1. amorphous LaAlO3, reaction La-O + NH3 → La-NH2 + H-O of one molecule with one La-O bond, mean over 3 typical bonds: r²SCAN on r²SCAN+rVV10 geometries (remark: the same calculation in r2SCAN+rVV10 missed its lab check on reaction energies; a learned potential made the glass; the search is unsure in glasses with a metal; at some sites the attacked bond doesn't fully break) energy change on reaction, starting from the free gas and the gas-free glass (negative when favoured) 1.71 eV
2. dissociation of adsorbed CH₂NCH into adsorbed CH₂N and CH on the Si-terminated (112) surface of tetragonal WSi₂: rev-vdW-DF2 (remark: not checked against measurements; the surface itself rearranges) reaction energy for separately adsorbed reactants and products -0.66 eV
3. *CH₂NC → *CHNC + *H over Rh(111): rev-vdW-DF2 (remark: not checked against measurements) reaction energy for separately adsorbed reactants and products 0.16 eV
4. reaction of Mo(CH₂CHCH₂)* with H* forming Mo* and CH₃CHCH₂* on Mo(110): RPBE//rev-vdW-DF2 (remark: this method puts whole depositions too far uphill) reaction energy for separately adsorbed reactants and products 0.28 eV
5. reaction Pt(cod)* → Pt* + cod* on Si-terminated PtSi(011) (axes b < a < c), cod: 1,5-cyclooctadiene: RPBE//rev-vdW-DF2 (remark: this method puts whole depositions too far uphill) reaction energy for separately adsorbed reactants and products 0.49 eV
6. dissociation of adsorbed C₂H₂ into 2 adsorbed CH on the Si-terminated tetragonal MoSi₂(112) surface: RPBE//rev-vdW-DF2 (remark: not checked against measurements; the surface itself rearranges) reaction energy for separately adsorbed reactants and products -0.54 eV
7. the reaction CHOH* → HCO* + H* on Al-terminated Al3Ta(110): RPBE//rev-vdW-DF2 (remark: not checked against measurements) reaction energy for separately adsorbed reactants and products -0.11 eV
8. Cu(111) (clean surface), reaction [C4H10N]* + Ru(EtCp)2 → EtCp* + [C4H10N]Ru(EtCp) (Ru(EtCp)2 = bis(ethylcyclopentadienyl)ruthenium) at a full inhibitor layer of butylamine (bound by BuNH2 → C4H10N* + ½ H2; 6.1 per nm²), less one molecule per cell,, 1.48 nm² supercell: rev-vdW-DF2//r²SCAN+rVV10 (remark: not checked against measurements; the reference layer relaxed to a lower form) E(separated products) − E(separated reactants) 2.75 eV
9. otherwise H-terminated GaN(0001) slab with its in-plane lattice constants strained by −3.0%, reaction NH2* + H* → NH3(g) (recombinative desorption) at two neighbouring top atoms (Ga-NH2 and Ga-H), H on 3 of every 4 surface atoms, 0.99 nm² slab cell: r²SCAN+rVV10 (remark: not checked against measurements; the surface rearranged as it relaxed) reaction energy ΔEr to the isolated products 2.99 eV, surface reaction energy excluding product desorption 1.36 eV, E_des of the gaseous product 1.63 eV
10. *CHNHCHC → *CCHNHC + *H over Ni(111): optB88-vdW//rev-vdW-DF2 (remark: not checked against measurements) reaction energy for separately adsorbed reactants and products -0.26 eV
11. amorphous WO3 with 4.1 OH per nm² (a model of tungsten's native oxide), carrying the product of O-H* + Ru(EtCp)2 → O-Ru(EtCp)* + EtCpH, reaction Ru(EtCp)* + H2 → RuH* + EtCpH, 1.46 nm² supercell: optB88-vdW//r²SCAN+rVV10 (remark: not checked against measurements; one patch of a glass that a learned potential made; the reference surface relaxed to a lower form) E(separated products) − E(separated reactants) 2.77 eV
12. bare TiN(100) surface, reaction [CH3O]* + Mo(NtBu)2(NMe2)2 → NMe2* + [CH3O]Mo(NtBu)2(NMe2) (Mo(NtBu)2(NMe2)2 = bis(tert-butylimido)bis(dimethylamido)molybdenum) at a full inhibitor layer of trimethoxy(propyl)silane (bound by Si(nPr)(OMe)3 → SiC5H13O2* + CH3O*; 1.7 per nm²), less one molecule per cell,, 1.78 nm² supercell: optB88-vdW//r²SCAN+rVV10 (remark: not checked against measurements; the separated products may be too high) E(separated products) − E(separated reactants) 0.37 eV
13. bare C54-phase TiSi₂(001), reaction MoO2Cl2 → MoO2Cl* + Cl* at a full inhibitor layer of ethanol (bound by EtOH → C2H5O* + H*; 5.1 per nm²), less one molecule per cell,, 1.57 nm² supercell: rev-vdW-DF2//r²SCAN+rVV10 (remark: not checked against measurements; other bonds change too; the inhibitors move aside, over an unknown barrier; the slab has a lower form) reaction energy to the adsorbed products, relative to the separated reactants -2.13 eV
14. otherwise H-passivated Si(001)-2×1 surface with non-rebonded SB steps, reaction GeH3* + H* → GeH2* + H2(g) (elimination from an adsorbed fragment; the group's H leaves with the other site's H) at two neighbouring atoms of a step's edge (Si-GeH3 and Si-H), 4.73 nm² surface cell: RPBE//r²SCAN+rVV10 (remark: not checked against measurements) energy of reaction to the separated products, best of the sites examined 0.78 eV
15. decomposition CH₂NH* → CHNH* + H* over Ni-terminated δ-Ni₂Si(100), indexed with b < a < c: rev-vdW-DF2 (remark: not checked against measurements) reaction energy for separately adsorbed reactants and products 0.07 eV
16. a-TiO₂ slab with 4.1 surface OH per nm², reaction O-H* + Ru(cymene)(chd) → O-Ru(chd)(cymene·H)* (Ru(cymene)(chd) = (1,3-cyclohexadiene)(p-cymene)ruthenium), 1.46 nm² supercell: optB88-vdW//r²SCAN+rVV10 (remark: not checked against measurements; one patch of a glass that a learned potential made) reaction energy to the adsorbed products, relative to the separated reactants -1.25 eV
17. reaction Ru(Cp)* → Ru(cyclo[CCHCHCHCH])* + H* on Al-terminated RuAl(100): r²SCAN+rVV10//rev-vdW-DF2 (remark: this method puts whole depositions too far uphill) reaction energy for separately adsorbed reactants and products 1.17 eV
18. the reaction CCOH* → CCO* + H* on Ir(211): r²SCAN+rVV10//rev-vdW-DF2 (remark: not checked against measurements) reaction energy for separately adsorbed reactants and products -0.18 eV
19. CH₂CCHCC* dissociation into CHCCHCC* + H* on ScSi(010) (Sc/Si termination, c < a < b setting): rev-vdW-DF2 (remark: not checked against measurements) reaction energy for separately adsorbed reactants and products 0.14 eV
20. splitting of surface-bound Al(N(CH₃)₂)F into adsorbed Al(N(CH₃)₂) and one fluorine adatom on an Al₃Ti(110) slab terminated by aluminum: optB88-vdW//rev-vdW-DF2 (remark: this method puts whole depositions too far uphill) reaction energy for separately adsorbed reactants and products 0.95 eV
21. CO₂_ads → CO_ads + O_ads on silicon-terminated Mo₃Si(110): r²SCAN+rVV10//rev-vdW-DF2 (remark: not checked against measurements) reaction energy for separately adsorbed reactants and products -1.10 eV
22. SiO₂ (amorphous, 4.1 surface F per nm²), reaction RuO4 → RuO4 (which only trades O with the surface, and is left with no bond to it), 1.45 nm² supercell: r²SCAN+rVV10 (remark: not checked against measurements; a product has no bond to the surface, and might desorb; one patch of a glass that a learned potential made; other bonds change too; the slab has a lower form) reaction energy to the adsorbed products, relative to the separated reactants -0.34 eV
23. SiF₃_ads → SiF₂_ads + F_ads on silicon-terminated TaSi₂(10-12): r²SCAN+rVV10//rev-vdW-DF2 (remark: not checked against measurements) reaction energy for separately adsorbed reactants and products 0.50 eV
24. Si₃N₄ with an amorphous structure, reaction Si-N + H2S → Si-SH + H-N of one molecule with one Si-N bond, on average for 3 bonds taken as representative: rev-vdW-DF2 on r²SCAN+rVV10 geometries (remark: the same calculation in r2SCAN+rVV10 missed its lab check on reaction energies; a learned potential made the glass; many such bonds gave no path; at some sites the attacked bond doesn't fully break) energy change on reaction, starting from the free gas and the gas-free glass (negative when favoured) 2.93 eV
25. Co(0001) (clean surface), reaction MoO2Cl2 → MoO2Cl* + Cl* at a full inhibitor layer of aniline (bound by aniline → C6H6N* + ½ H2; 2.0 per nm²), 1.47 nm² supercell: rev-vdW-DF2//r²SCAN+rVV10 (remark: not checked against measurements; the inhibitors move aside, over an unknown barrier) reaction energy to the adsorbed products, relative to the separated reactants -2.43 eV
26. Si0.5Ge0.5(100)-(2×1), with one H on each dimer atom, reaction Si-H* + BCl3 → Si-Cl* + BHCl2, 1.22 nm² cell: rev-vdW-DF2//r²SCAN+rVV10 (remark: not checked against measurements; one random arrangement of the alloy) reaction energy to the adsorbed products, relative to the separated reactants -0.35 eV, E(separated products) − E(separated reactants) -0.24 eV, product desorption energy 0.12 eV
27. MoO₂(HCl)(NH₂)Cl* → MoO₂(NH₂)Cl* + HCl* on the Mo/N-terminated β-Mo₂N(001) surface: rev-vdW-DF2 (remark: this method puts whole depositions too far uphill) reaction energy for separately adsorbed reactants and products -0.13 eV
28. hydrogenated amorphous SiCN with 39 atomic percent hydrogen (simulated as Si₃₆N₂₂C₂₈H₅₄), reaction Si-CH3 + HF → Si-F + CH4 of one molecule with one Si-CH3 bond, a single 1.85 Å bond, picked for its low product energy, between the attacked Si (bound to 2 N, 2 C) and the leaving C (bound to 3 H, 1 Si, angles to the bond 108°, 110°, 114°): r²SCAN+rVV10 (remark: this method missed its lab check on reaction energies; the glass is a bond-switching model) reaction energy (relative to the gas-phase molecule and pristine glass, by-product in the gas phase, negative if exothermic) -2.21 eV
29. elementary step CH₃C(CH)C(CH₂)CH₂* + O* → CH₃C(C)C(CH₂)CH₂* + OH* on Ru(10-15): RPBE//rev-vdW-DF2 (remark: not checked against measurements) reaction energy for separately adsorbed reactants and products -0.16 eV
30. the reaction cyclo[CH2CH2CH2CH2CH2]* → cyclo[CH2CH2CH2CH2CH]* + H* on Si-terminated NbSi2(10-12): optB88-vdW//rev-vdW-DF2 (remark: not checked against measurements) reaction energy for separately adsorbed reactants and products -0.30 eV
31. reaction Rh(CH₂CHCH₂)₂(CH₂CHCH)* → Rh(CH₂CHCH₂)₂* + CH₂CHCH* on Si-terminated MnP-type RhSi(011) (axes b < a < c): optB88-vdW//rev-vdW-DF2 (remark: this method puts whole depositions too far uphill) reaction energy for separately adsorbed reactants and products -0.73 eV
32. Nb(110) with its terrace covered by 3.3 Cl per nm², etch step *NbOCl + *Cl → NbOCl2(g) (the Nb is an adatom, and takes Cl from the terrace), 1.23 nm² surface cell: r²SCAN+rVV10 (remark: not checked against measurements; the open-shell product is less sure) overall reaction energy to the desorbed products 5.84 eV, desorption energy (E_des) of the gas-phase product 5.33 eV, desorption energy of the gaseous product from its lowest adsorbed form found 5.47 eV